According to transition-state theory on r2SCAN+rVV10, pentakis(dimethylamido)tantalum adsorbed on a full inhibitor layer of butanethiol (bound by BuSH → C4H9S* + ½ H2; 6.1 per nm²), less one molecule per cell, on clean W(110) surface (1.48 nm² surface unit cell, gas-phase pressure of 10 Pa) (remark: not checked against measurements; the reference layer relaxed to a lower form; with estimated vibrations) has a log10 of the equilibrium fractional coverage by the intact molecule, ignoring reactions (250 °C) of -10.2.
According to transition-state theory on rev-vdW-DF2//r2SCAN+rVV10, (1,3-cyclohexadiene)(p-cymene)ruthenium adsorbed on Co native oxide surface model: wurtzite CoO(0001), 5.7 OH/nm², all bridging (1.40 nm² surface unit cell, gas-phase pressure of 10 Pa) (remark: not checked against measurements; this method nearly closes the oxide's gap) has a log10 of the equilibrium fractional coverage by the intact molecule, ignoring reactions (250 °C) of -6.3.
According to transition-state theory on rev-vdW-DF2//r2SCAN+rVV10, (cyclopentadienyl)indium adsorbed on a full inhibitor layer of (dimethylamino)trimethylsilane (bound by SiMe3(NMe2) → SiC5H14N* + ½ H2; 2.0 per nm²) on clean Mo(110) surface (1.54 nm² surface unit cell, gas-phase pressure of 10 Pa) (remark: not checked against measurements; it binds more strongly between the inhibitors; rates may be too high at low temperature; with estimated vibrations) has a log10 of the equilibrium fractional coverage by the intact molecule, ignoring reactions (250 °C) of -9.5.
At the transition-state theory on r2SCAN+rVV10 level, butylsilane adsorbed on amorphous HfO2 with 6.7 OH/nm² (1.19 nm² surface unit cell, gas-phase pressure of 10 Pa) (remark: not checked against measurements; one patch of a glass that a learned potential made) shows a log10 of the equilibrium fractional coverage by the intact molecule, ignoring reactions (250 °C) of -5.8.
According to transition-state theory on optB88-vdW//r2SCAN+rVV10, tricarbonyl(trimethylenemethane)ruthenium adsorbed on a full inhibitor layer of pinacolborane (bound by HBpin → BC6H12O2* + ½ H2; 2.5 per nm²), less one molecule per cell, on clean Ru(0001) surface (1.57 nm² surface unit cell, gas-phase pressure of 10 Pa) (remark: not checked against measurements; with estimated vibrations) has a log10 of the equilibrium fractional coverage by the intact molecule, ignoring reactions (250 °C) of 0.0.
According to transition-state theory on rev-vdW-DF2//r2SCAN+rVV10, bis(ethylcyclopentadienyl)ruthenium adsorbed on a full inhibitor layer of (dimethylamino)dimethyl(octyl)silane (bound by SiMe2(nOct)(NMe2) → SiC12H28N* + ½ H2; 1.1 per nm²) on bare TiN(100) (1.78 nm² cell, gas at 10 Pa) (remark: not checked against measurements; its electronic state is in doubt; with estimated vibrations) has a log10 of the equilibrium fractional coverage by the intact molecule, ignoring reactions (250 °C) of -10.0.
At the transition-state theory on optB88-vdW//r2SCAN+rVV10 level, H2 adsorbed on non-crystalline TiO2 with 4.1 OH groups per square nanometre and Mo(=NtBu)2(NMe2) grafted onto O by dimethylamine elimination between Mo(=NtBu)2(NMe2)2 and a surface O-H group (1.46 nm² surface unit cell, gas-phase pressure of 10 Pa) (remark: not checked against measurements; one patch of a glass that a learned potential made; the precursor's own reaction is doubtful) shows a log10 of the equilibrium fractional coverage by the intact molecule, ignoring reactions (250 °C) of -8.7.
According to transition-state theory on rev-vdW-DF2//r2SCAN+rVV10, HfCl4 adsorbed on a full inhibitor layer of aniline (bound by aniline → C6H6N* + ½ H2; 3.7 per nm²) on clean Cu(110) surface (1.08 nm² surface unit cell, gas-phase pressure of 10 Pa) (remark: not checked against measurements; with estimated vibrations) has a log10 of the equilibrium fractional coverage by the intact molecule, ignoring reactions (250 °C) of -9.2.